formula & symmetry & case & functional & remark & result \\
\hline
Si & Fd-3m, No. 227 & ordered substitutional alloy with Ge occupying 1/2 of the Si sites, neutral SiGe cell of symmetry F-43m, in shear on (111) along [11-2], other stresses relaxed & HSE06 on r²SCAN geometries & on a coarse k-mesh that may miss the band edges & energy gap E_g at the strain where the r2SCAN stress is largest (top of the filled states to bottom of the empty states, vanishing if the solute adds free electrons or holes) 0.00 eV \\
the Σ99 (771)[1-10] symmetric tilt grain boundary in diamond-cubic Ge & - & - & HSE06 & from thin grains and few k-points, so it can be tenths of an eV off; a lower structure may exist; may depend on the cell's size & calculated bandgap 0.26 eV; highest occupied level vs. bulk VBM -0.01 eV; lowest unoccupied level with respect to the bulk conduction band bottom -0.47 eV \\